Computed values

rhombohedral Hf3Zr3AlSn (space group R3), 1/1 SL by PBEsol -> DOS near EF (about ±0.4 eV) 1.145 states/eV per atom
trigonal PdCuInBi (space group P3m1) by r2SCAN -> DOS near EF (about ±0.4 eV) 0.365 states/eV per atom
tetragonal BaSrF4 (space group P4/mmm), 1/1 SL by PET-MAD-S 1.6+D3(BJ) (machine-learned potential) -> formation enthalpy -4.27 eV atom⁻¹
orthorhombic PbSiCSn (space group Pmn2_1) by PBEsol -> lattice parameter a 3.179 angstrom, b-axis length 9.484 angstrom, c-axis lattice parameter 5.281 angstrom, density ρ 7.635 g cm⁻³, average nearest-neighbor distance 2.281 angstrom, mean nearest-neighbour (NN) distance of lead for a coordination number of 8 3.197 angstrom